Computed values

RbLuF$_{4}$ [Pmma] / r²SCAN / ΔE$_{f}$: -3.92 eV per atom